Calculated properties

crystal	space group	system	method	remark	mean distance to the nearest neighbour [Å]	distance between the film's outermost nuclei [Å]	shortest distance between two atoms [Å]
alpha-MnTe	P63/mmc	(10-10) surface, 11.0 Å film	PBE	not the ground state	2.808	9.844	2.749
Pd1 Si2 Ti1	No. 31	(100) surface, 7.8 Å thick film	PBEsol	-	2.494	6.081	2.449